normal-density SiO2 continuous random network generated by bond switching, reaction Si-O + H2 → Si-H + H-O of one molecule with one Si-O bond, mean over 3 typical bonds / r²SCAN+rVV10 (remark: barely checked against measurements; the glass is a bond-switching model; probably about 0.2 eV too low, to judge by coupled cluster on molecules) / E_TS (vs. free gas + empty glass): 2.68 eV / activation energy E_a from the lowest-energy pre-reaction state at the bond: 2.70 eV
glassy HfSiO4, reaction Si-O + H2S → Si-SH + H-O of one molecule with one Si-O bond, at one 1.61 Å bond picked for a low transition state and for a low product, with the attacked Si bonded to 4 O, and the leaving O to 1 Si and 1 Hf at an angle of 137° to the bond / PBE0-D3(BJ) on r²SCAN+rVV10 geometries (remark: barely checked against measurements; a learned potential made the glass; other bonds change too; probably about 0.2 eV too low, to judge by coupled cluster on molecules; the search is unsure in glasses with a metal; the highest of 2 saddles; the attacked bond doesn't fully break; a higher saddle may lie on the way) / E_TS (vs. free gas + empty glass): 0.18 eV
amorphous SiBCN containing 8 atomic percent hydrogen (modeled as Si28B24N54C8H10), reaction Si-N + CH3OH → Si-OCH3 + H-N of one molecule with one Si-N bond, at one 1.84 Å bond picked for a low transition state and for a low product, with the attacked Si bonded to 4 N, and the leaving N to 3 Si at angles of 108° and 129° to the bond / r²SCAN+rVV10 (remark: barely checked against measurements; the glass is a bond-switching model; this glass's gap and easiest reactions may be those of defects; probably about 0.2 eV too low, to judge by coupled cluster on molecules) / E_TS (vs. free gas + empty glass): -0.65 eV / activation energy E_a from the lowest-energy pre-reaction state at the bond: 0.43 eV
glassy GeSe, reaction Ge-Ge + CH3OH → Ge-OCH3 + H-Ge of one molecule with one Ge-Ge bond, at one 2.52 Å bond picked for a low transition state and for a low product, with the attacked Ge bonded to 3 Se and 1 Ge, and the leaving Ge to 2 Se and 2 Ge at angles of 96°, 102° and 140° to the bond / rev-vdW-DF2 on r²SCAN+rVV10 geometries (remark: barely checked against measurements; a learned potential made the glass; other bonds change too; probably about 0.2 eV too low, to judge by coupled cluster on molecules; a higher saddle may lie on the way) / E_TS (vs. free gas + empty glass): 1.22 eV / activation energy E_a from the lowest-energy pre-reaction state at the bond: 1.22 eV
fluorinated anatase TiO2(101), with 10.3 F per nm², ligand transfer F* + AlCl(CH3)2 → CH3* + AlFCl(CH3), which hands CH3 to a top Ti atom (originally bonded to 4 O and 2 F), 1.16 nm² cell / RPBE//r²SCAN+rVV10 (remark: r2SCAN+rVV10 missed its lab check on barriers; a higher saddle may lie on the way; the path was followed in a higher electronic state) / transition-state energy relative to the separated reactants: 1.04 eV / barrier for the reverse step, starting from the adsorbed products: 0.30 eV
glassy LaAlO3, reaction Al-O + CH3OH → Al-OCH3 + H-O of one molecule with one Al-O bond, at one 1.78 Å bond picked for a low transition state and for a low product, with the attacked Al bonded to 4 O, and the leaving O to 3 Al and 1 La at angles of 91°, 92° and 175° to the bond / r²SCAN on r²SCAN+rVV10 geometries (remark: barely checked against measurements; a learned potential made the glass; other bonds change too; probably about 0.2 eV too low, to judge by coupled cluster on molecules; the search is unsure in glasses with a metal; the attacked bond doesn't fully break) / E_TS (vs. free gas + empty glass): 0.96 eV / activation energy E_a from the lowest-energy pre-reaction state at the bond: 0.40 eV
glassy Nb2O5, reaction Nb-O + HF → Nb-F + H-O of one molecule with one Nb-O bond, at one 2 Å bond picked as typical, with the attacked Nb bonded to 6 O, and the leaving O to 2 Nb at an angle of 163° to the bond / r²SCAN+rVV10 (remark: barely checked against measurements; a learned potential made the glass; other bonds change too; probably about 0.2 eV too low, to judge by coupled cluster on molecules; the search is unsure in glasses with a metal; the attacked bond doesn't fully break) / E_TS (vs. free gas + empty glass): 0.20 eV
silicon-rich hydrogenated amorphous silicon nitride (SiN:H) with 13% H (modelled as Si52N56H16), reaction Si-Si + NH3 → Si-NH2 + H-Si of one molecule with one Si-Si bond, at one 2.6 Å bond picked for a low transition state, with the attacked Si bonded to 2 N and 2 Si, and the leaving Si to 1 N and 3 Si at angles of 109°, 112° and 126° to the bond / rev-vdW-DF2 on r²SCAN+rVV10 geometries (remark: barely checked against measurements; the glass is a bond-switching model; probably about 0.2 eV too low, to judge by coupled cluster on molecules; a higher saddle may lie on the way) / E_TS (vs. free gas + empty glass): 0.66 eV / activation energy E_a from the lowest-energy pre-reaction state at the bond: 1.20 eV
Si3N4 (amorphous, surface NH2: 4.3 nm⁻², surface NH: 4.3 nm⁻²), etch step (*N)2SiF2 + HF(g) + HF(g) → (*N)SiF3 + *NH + HF(g) (HF breaking the Si-N back bond, with a second HF as the proton's relay; once the site has reacted with 1 HF), at the Si that starts bonded to F at 1.59, F at 1.60, N at 1.71 and N at 1.73 Å, whose 1.71 Å bond breaks, 1.16 nm² cell / r²SCAN+rVV10 (remark: this method missed its lab check on barriers; a higher saddle may lie on the way; its edge-sharing tetrahedra may be unusually reactive; one patch of a glass that a learned potential made; one site of one small amorphous model; the surface is metastable, as it has a lower form) / transition-state energy relative to the separated reactants: -0.45 eV / ΔE‡_rev (adsorbed products → TS): 1.14 eV
glassy Na2Si2O5, reaction Na-O + NH3 → Na-NH2 + H-O of one molecule with one Na-O bond, at one 2.24 Å bond picked as typical, with the attacked Na bonded to 5 O, and the leaving O to 1 Si and 3 Na at angles of 86°, 116° and 120° to the bond / r²SCAN+rVV10 (remark: barely checked against measurements; a learned potential made the glass; other bonds change too; probably about 0.2 eV too low, to judge by coupled cluster on molecules; the search is unsure in glasses with a metal; the attacked bond doesn't fully break; includes a lasting rearrangement of the glass; a higher saddle may lie on the way) / E_TS (vs. free gas + empty glass): 1.65 eV
glassy MgSiO3, reaction Mg-O + NH3 → Mg-NH2 + H-O of one molecule with one Mg-O bond, at one 1.91 Å bond picked for a low transition state, with the attacked Mg bonded to 5 O, and the leaving O to 1 Si and 2 Mg at angles of 88° and 170° to the bond / rev-vdW-DF2 on r²SCAN+rVV10 geometries (remark: barely checked against measurements; a learned potential made the glass; other bonds change too; probably about 0.2 eV too low, to judge by coupled cluster on molecules; the search is unsure in glasses with a metal; the attacked bond doesn't fully break) / E_TS (vs. free gas + empty glass): 0.03 eV
amorphous Zn2SiO4, reaction Si-O + NH3 → Si-NH2 + H-O of one molecule with one Si-O bond, at one 1.64 Å bond picked as typical, with the attacked Si bonded to 4 O, and the leaving O to 1 Si and 2 Zn at angles of 121° and 125° to the bond / r²SCAN+rVV10 (remark: barely checked against measurements; a learned potential made the glass; other bonds change too; probably about 0.2 eV too low, to judge by coupled cluster on molecules; the search is unsure in glasses with a metal; the highest of 2 saddles; a higher saddle may lie on the way) / E_TS (vs. free gas + empty glass): 2.18 eV